Calculations on SrMg3Se4 (Pm-3m) with PBEsol yield a density of 4.265 g/cm³, a mean distance to the nearest neighbour of 2.852 Å, a lattice constant a of 5.703 Å, a mean distance from Mg to its 6 nearest neighbours of 2.852 Å and a mean distance from Sr to its 6 nearest neighbours of 2.852 Å. Calculations on ordered SnSe0.875S0.125 (Cm) with rev-vdW-DF2 yield a density of 5.906 g/cm³, a mean distance to the nearest neighbour of 2.747 Å, a lattice constant a of 8.827 Å, a lattice constant b of 8.377 Å, a lattice constant c of 11.67 Å and a β of the conventional cell of 90.01 °. Calculations on L12 NiPd3 with PBEsol yield a density of 11.52 g/cm³, a mean distance to the nearest neighbour of 2.680 Å, a lattice constant a of 3.791 Å, a mean distance from Ni to its 12 nearest neighbours of 2.680 Å and a mean distance from Pd to its 12 nearest neighbours of 2.680 Å. With PBEsol, we obtain for RbKCu6S4 (Cm) a density of 4.983 g/cm³, a mean distance to the nearest neighbour of 2.414 Å, a lattice constant a of 14.40 Å, a lattice constant b of 3.836 Å, a lattice constant c of 8.277 Å and a β of the conventional cell of 112.4 °.